{"formula": "Si on Ga's site near the interface of Al2SiO5 on GaN(0001)", "case": "3.5 Å into the GaN from interface 1, the Ga face, (0001), of GaN against Al2SiO5", "xc": "TASK", "remark": "one site in one model; shallow levels aren't counted", "stable charge across the gap of GaN [e]": 1}
{"formula": "O on N's site near the interface of Al2O3 on GaN(0001)", "case": "4.1 Å into the GaN from interface 1, the Ga face, (0001), of GaN against Al2O3", "xc": "r2SCAN meta-GGA", "remark": "one site in one model; shallow levels aren't counted", "stable charge across the gap of GaN [e]": 1}